Calculated properties

Task: estimate the HSE06 result for C$_{2}$GaMo$_{3}$ [P6$_{3}$/mmc, no. 194].
Answer: electronic DOS in a window of about ±0.4 eV centered on the Fermi energy 0.539 states/eV per atom

Q: What does optB88-vdW give for La3Pd4Pb4 [Immm]?
A: The electronic DOS in a window of about ±0.4 eV centered on the Fermi energy is 0.624 states/eV per atom.

Q: What does LDA give for ordered Cu$_{2}$Sn$_{0.5}$Ge$_{0.5}$Te$_{3}$ [Cm, no. 8] (ε_[010] = -0.5%, uniaxial)?
A: The electronic DOS in a window of about ±0.4 eV centered on the Fermi energy is 0.230 states/eV per atom.

Task: estimate the PBEsol result for ordered NbMo$_{0.5}$W$_{0.5}$PtAl$_{5}$ [Fmm2, no. 42] (P = 5 GPa).
Answer: electronic DOS in a window of about ±0.4 eV centered on the Fermi energy 0.434 states/eV per atom